[PBEsol at r2SCAN's lattice] HfO4Zr (space group Pc), Sc–N complex (Sc_Hf–N_O), polar orthorhombic phase, Hf and Zr in alternate (001) planes, charge 0, at a 3-fold site of O, C1 symmetry: N-O bond distance at the defect site = 1.494 Å